Computed values

a-HfSiO4, reaction Hf-O + H2S → Hf-SH + H-O of one molecule with one Hf-O bond, at one 2.02 Å bond picked as typical, with the attacked Hf bonded to 6 O, and the leaving O to 3 Hf at angles of 113° and 147° to the bond, at the transition state
functional: r²SCAN+rVV10
remark: a learned potential made the glass; other bonds change too; the attacked bond doesn't fully break
Bader charge on the attacked Hf atom: 2.62 e
AIM charge on the departing oxygen atom: -1.28 e
net atomic charge of the molecule's S from Bader analysis: -0.26 e
atoms-in-molecules (AIM) net charge of the transferred hydrogen: 0.26 e

a-Hf2Si2O5N2, reaction Hf-N + HCl → Hf-Cl + H-N of one molecule with one Hf-N bond, at one 2.41 Å bond picked as typical, with the attacked Hf bonded to 5 O and 3 N, and the leaving N to 2 Si and 2 Hf at angles of 90°, 97° and 129° to the bond, in the product
functional: r²SCAN+rVV10
remark: a learned potential made the glass; other bonds change too; the molecule falls apart with no barrier; the attacked bond doesn't fully break
Bader charge on the attacked Hf atom: 2.58 e
AIM charge on the departing nitrogen atom: -1.98 e
net atomic charge of the molecule's Cl from Bader analysis: -0.69 e
atoms-in-molecules (AIM) net charge of the transferred hydrogen: 0.45 e

amorphous HfAl2O5, reaction Hf-O + HCl → Hf-Cl + H-O of one molecule with one Hf-O bond, at one 2.3 Å bond picked for a low transition state, with the attacked Hf bonded to 7 O, and the leaving O to 2 Al and 1 Hf at angles of 99° and 128° to the bond, in the product
functional: r²SCAN+rVV10
remark: a learned potential made the glass; other bonds change too; the molecule falls apart with no barrier; the attacked bond doesn't fully break
Bader charge on the attacked Hf atom: 2.61 e
AIM charge on the departing oxygen atom: -1.50 e
net atomic charge of the molecule's Cl from Bader analysis: -0.70 e
atoms-in-molecules (AIM) net charge of the transferred hydrogen: 0.66 e